crystal  functional  interface energy [J/m²]
Rh2Ge on top of InGaAs2(001)  r²SCAN  0.828